First-principles data

r2SCAN molecular dynamics run on TiN(111), with a full layer of O in the places of the next N, recoil ejection of N from the surface, kick along the outward normal to the N atom, which has 6 N-Ti bonds to the surface and lies 2.18 Å below the highest atom, 0.93 nm² cell at 0 K, one trajectory after a recoil of 18.31 eV finished: backward pull on the N atom 3.46 fs into the trajectory = 8.15 eV/Å, backward pull on the N atom 7.37 fs into the trajectory = 8.94 eV/Å, backward pull on the N atom 11.29 fs into the trajectory = 4.30 eV/Å, backward pull on the N atom 16.64 fs into the trajectory = 1.34 eV/Å, backward pull on the N atom 22.4 fs into the trajectory = 4.60 eV/Å, backward pull on the N atom 28.17 fs into the trajectory = 3.87 eV/Å
r2SCAN molecular dynamics run on bare β-Mo2N(001), recoil ejection of N from the surface, T = 0 K, cell area A = 1.44 nm², E_recoil = 8.748 eV, outward and ⊥ surface, outermost N bound to 5 substrate Mo atoms, single trajectory finished: backward pull on the N atom 5 fs into the trajectory = 3.38 eV/Å, backward pull on the N atom 10.57 fs into the trajectory = 4.68 eV/Å, backward pull on the N atom 16.21 fs into the trajectory = 4.95 eV/Å, backward pull on the N atom 25.56 fs into the trajectory = 2.44 eV/Å, backward pull on the N atom 39.62 fs into the trajectory = 0.93 eV/Å, backward pull on the N atom 56.46 fs into the trajectory = 0.29 eV/Å